Q: What does RPBE//r²SCAN+rVV10 give for the reaction O(surface) + H2S(g) → S(surface) + H2O(g) on rearranged form of bare monoclinic HfO2(001), after replacing 2.8 O per nm² by S (1.05 nm² surface cell) (remark: not checked against measurements)?
A: The mean energy of reaction for building up this coverage from zero is -0.09 eV and the interval-averaged reaction energy (coverage from 0.9/nm² to the current coverage) is -0.07 eV.

Task: estimate the rev-vdW-DF2//r²SCAN+rVV10 result for the reaction 1/2 F2(g) → F(surface) on initially bare Al(111), after adsorbing 1.2 F per nm² (0.83 nm² cell) (remark: r2SCAN+rVV10 missed its lab check).
Answer: mean energy of reaction for building up this coverage from zero -4.08 eV

Task: estimate the rev-vdW-DF2//r²SCAN+rVV10 result for the reaction HCl(g) → Cl(surface) + 1/2 H2(g) on Si(100)-p(2×2) + 5.1 Cl/nm², adsorbed on the bare buckled-dimer surface (1.18 nm² surface cell) (remark: r2SCAN+rVV10 missed its lab check on metals).
Answer: mean energy of reaction for building up this coverage from zero -1.75 eV

Q: What does r²SCAN+rVV10 give for the reaction OH(surface) + HCl(g) → Cl(surface) + H2O(g) on α-cristobalite SiO2(101) bearing 4.9 single silanols per nm², after substitution of 4.9 OH per nm² by Cl (1.63 nm² surface cell) (remark: not checked against measurements)?
A: The mean energy of reaction for building up this coverage from zero is 0.19 eV and the interval-averaged reaction energy (coverage from 3.7/nm² to the current coverage) is 0.21 eV.

Task: estimate the rev-vdW-DF2//r²SCAN+rVV10 result for the reaction O(surface) + 2 HF(g) → 2 F(surface) + H2O(g) on initially bare α-Al2O3(0001), after replacing 7.3 O per nm² by 2 F each (1.37 nm² cell) (remark: not checked against measurements; a rebuilt layer, which a real surface needn't reach).
Answer: mean energy of reaction for building up this coverage from zero -2.15 eV and interval-averaged reaction energy (coverage from 5.1/nm² to the current coverage) -1.49 eV